DFT results

* O vacancy with added 2 F near the interface of SiO2 on the polar faces of 4H-SiC, 3.1 Å into the amorphous SiO2 from interface 1, the Si face (0001) of 4H-SiC against SiO2: DFT-HSE06 (remark: one site in one model; its depth differs with its charge; not checked against measurements) binding energy (positive if bound) relative to 2 separate atoms of interstitial F 3.2 Å into the amorphous SiO2 (Fermi level at the VBM of 4H-SiC) 8.77 eV, binding energy (positive if bound) relative to 2 separate atoms of interstitial F 3.2 Å into the amorphous SiO2 (Fermi level at mid-gap of 4H-SiC) 7.23 eV, binding energy (positive if bound) relative to 2 separate atoms of interstitial F 3.2 Å into the amorphous SiO2 (Fermi level at the CBM of 4H-SiC) 4.10 eV